Simulation summary

Q: What does DFT-r2SCAN give for diffusion of the Co self-interstitial along the coincidence interface of Si-terminated CoSi2(111) with Ti(0001) (matched at 7:12 surface cells, rotated by 10.9°, Ti strained by -2.2% and -2.2%) (remark: this method missed its lab check; an idealized interface; the host has moments that may be an artifact; the defect probably lies lower away from the interface; not relaxed in its magnetic state; the interface was relaxed in a higher electronic state)?
A: The segregation energy from the same defect in bulk CoSi2 (negative if bound) is 0.08 eV.

Q: What does DFT-PBEsol give for diffusion of the Co self-interstitial along the coincidence interface of Si-terminated CoSi2(111) with Si-terminated 3C-SiC(111) (matched at 9:13 surface cells, rotated by 13.9°, SiC strained by 1.5% and 1.5%) (remark: the same calculation in r2SCAN missed its lab check; an idealized interface; not relaxed in its magnetic state)?
A: The segregation energy from the same defect in bulk CoSi2 (negative if bound) is 0.21 eV.

Task: estimate the DFT-PBEsol result for diffusion of the Co vacancy along the coincidence interface of Si-terminated CoSi2(111) with N-terminated WC-type TaN(0001) (matched at 7:12 surface cells, rotated by 10.9°, TaN strained by -2.2% and -2.2%) (remark: the same calculation in r2SCAN missed its lab check; an idealized interface; a lower structure may exist; the clean interface may be only metastable).
Answer: segregation energy from the same defect in bulk CoSi2 (negative if bound) -1.17 eV

Task: estimate the RPBE result for diffusion of the Co vacancy along the coincidence interface of Si-terminated CoSi2(111) with bcc Ta(110) (matched at 5:8 surface cells, rotated by 24.7°, Ta strained by 0.5% and -1.5%) (remark: the same calculation in r2SCAN missed its lab check; an idealized interface).
Answer: segregation energy from the same defect in bulk CoSi2 (negative if bound) -1.03 eV

Q: What does RPBE+D4 give for diffusion of the Si vacancy along the coincidence interface of Si-terminated CoSi2(111) with two sheets of graphene (matched at 3:7 surface cells, rotated by 10.9°, graphene strained by 0.1% and 0.1%) (remark: the same calculation in r2SCAN missed its lab check; an idealized interface; its dispersion energy is unsure)?
A: The segregation energy from the same defect in bulk CoSi2 (negative if bound) is -1.10 eV.